[PET-MAD, in a cluster expansion on structures that the potential relaxed and DFT didn't] Sr2Y4As3 (P-3m1, #164), pair: Sr Y (remark: or higher): complete disordering temperature (MLIP-based cluster expansion) = 4000 K
[PET-MAD, in a cluster expansion on structures that the potential relaxed and DFT didn't] CaZn2Al2 (I4/mmm, #139), pair: Al Zn (remark: or higher): complete disordering temperature (MLIP-based cluster expansion) = 4000 K